Calculations on the (100) surface of BiBO3 (space group P21/c) (12.4 Å film) with DFT (PBEsol) yield an E_vac − E_CBM of 2.26 eV.
Calculations on the (110) surface plane of BeZnS2 (space group I-42d) (film thickness 5.4 Å) with MS0 yield an E_vac − E_CBM of 3.38 eV.
Calculations on the (010) surface plane of SrWO4 (space group P2/c) (film thickness 5.8 Å) with HISS yield an E_vac − E_CBM of 1.73 eV.
Calculations on a nanosheet of SnSSe (space group P6_3mc) (3-layer-thick film) with DFT (LDA) (remark: doubtful) yield an E_vac − E_CBM of 6.16 eV.
With sX-LDA, we obtain for a thin (0001)-oriented layer of AcAt3 (thickness ≈ 12 Å, I substituted for the outermost At) an E_vac − E_CBM of 3.25 eV.
Calculations on the (010) surface plane of BiTaO4 (space group Cm) (film thickness 3.9 Å) with WC yield an E_vac − E_CBM of 3.20 eV.
With DFT (PBEsol), we obtain for the (11-20) surface plane of HgZn2S3 (space group R3m) (film thickness 5.8 Å) an E_vac − E_CBM of 4.05 eV.
With DFT (PBEsol), we obtain for the (001) surface plane of anticotunnite Li2O (film thickness 11.7 Å) an E_vac − E_CBM of 1.08 eV.
Calculations on a nanosheet of Mn2GeBr6 (space group C2/m) (2-layer-thick film) with vdW-DF-C09 yield an E_vac − E_CBM of 4.50 eV.
Calculations on the (10-10) surface plane of AgCuF6 (space group R-3) (film thickness 6.1 Å) with DFT (r2SCAN) yield an E_vac − E_CBM of 8.62 eV.
Calculations on a nanosheet of In2Ga4Te3S3 with vdW-DF-C09 (remark: doubtful) yield an E_vac − E_CBM of 4.05 eV.
Calculations on a nanosheet of In2GaTeSe2 with N12 (remark: doubtful) yield an E_vac − E_CBM of 3.84 eV.
Calculations on the (10-10) surface plane of Ga3N2P (space group P31m) (film thickness 15.3 Å) with DFT (r2SCAN) yield an E_vac − E_CBM of 4.42 eV.
Calculations on the (100) surface plane of BeZn2Te3 (space group Imm2) (film thickness 10.4 Å) with DFT (r2SCAN) yield an E_vac − E_CBM of 3.26 eV.
Calculations on a thin (010)-oriented layer of CaZrO3 (thickness ≈ 10 Å, indices referred to the ordered cell) with DFT (PBEsol) yield an E_vac − E_CBM of 1.29 eV.
With DFT (PBEsol), we obtain for the (010) surface of Ga3NPAs (space group Imm2) (3.7 Å film) an E_vac − E_CBM of 4.21 eV.
With N12, we obtain for the (10-10) surface plane of In6N3PAs2 (space group P31m) (film thickness 11.5 Å) an E_vac − E_CBM of 4.23 eV.
Calculations on the (11-20) surface plane of CsClF6 (space group R-3m) (film thickness 11.4 Å) with PBEsol+D3 yield an E_vac − E_CBM of 4.60 eV.
Calculations on the (010) surface plane of BaN3Cl (space group P2_1/m) (film thickness 6.7 Å) with PBEsol+D3 yield an E_vac − E_CBM of 1.33 eV.
With DFT (PBEsol), we obtain for the (110) surface of HgZnS2 (space group Pmn21) (10.6 Å film) an E_vac − E_CBM of 4.93 eV.
Calculations on the (100) surface plane of MgAc2O4 (space group I4/mmm) (film thickness 3.9 Å) with hybrid DFT (HSE06) yield an E_vac − E_CBM of 1.27 eV.
Calculations on the (010) surface plane of K2Se5 (space group C2/m) (film thickness 12.4 Å) with hybrid DFT (HSE06) yield an E_vac − E_CBM of 3.19 eV.
Calculations on a nanosheet of In6TeS3Se2 (space group Cm) (2-layer-thick film) with rev-vdW-DF2 (remark: doubtful) yield an E_vac − E_CBM of 5.08 eV.
Calculations on the (001) surface of Ca2GeS4 (space group Fddd) (11.3 Å film) with DFT (r2SCAN) yield an E_vac − E_CBM of 3.80 eV.